Computed values

Y2Fe2Si2B in C2/m
functional: r2SCAN
total magnetic moment per atom: 0.0 μB per atom

skutterudite Ge3Ir2Se3
functional: r2SCAN+rVV10
total magnetic moment per atom: 0.0 μB per atom

ScTaGe in I4/mmm
functional: r2SCAN
remark: the magnetic order is undecided
total magnetic moment per atom: 0.0 μB per atom

beta-InSe in P6_3/mmc
functional: optB86b-vdW
total magnetic moment per atom: 0.0 μB per atom

Tl2PbS2 in P-3m1
functional: r2SCAN
total magnetic moment per atom: 0.0 μB per atom

HgCd4Te5 in R3m
functional: r2SCANh
total magnetic moment per atom: 0.0 μB per atom

Y6Ir5 in C2/m
functional: r2SCAN+rVV10
total magnetic moment per atom: 0.0 μB per atom

Au4Cd10As in R-3m
functional: r2SCAN
total magnetic moment per atom: 0.0 μB per atom

chalcopyrite CuGaS2
functional: HSE06
total magnetic moment per atom: 0.0 μB per atom

Sc2Zr3Ge4 in Pnma
functional: r2SCAN
remark: the magnetic order is undecided
total magnetic moment per atom: 0.1 μB per atom

CaMnFeSi2 in I-4m2
functional: r2SCAN
total magnetic moment per atom: 0.0 μB per atom

GdPd2Al3 in P6/mmm
functional: r2SCAN
remark: the magnetic order is undecided
total magnetic moment per atom: 0.0 μB per atom

Mn2FeTaO6 in R3
functional: r2SCAN+U
total magnetic moment per atom: 0.0 μB per atom

Nd5Ir2O12 in C2/m
functional: r2SCAN
remark: 4f moments left out
total magnetic moment per atom: 0.0 μB per atom

Sc3Hf2Sb3 in P6_3/mcm
functional: r2SCAN
total magnetic moment per atom: 0.0 μB per atom

PrZnSbO in P4/nmm
functional: HSE06
remark: 4f moments left out
total magnetic moment per atom: 0.0 μB per atom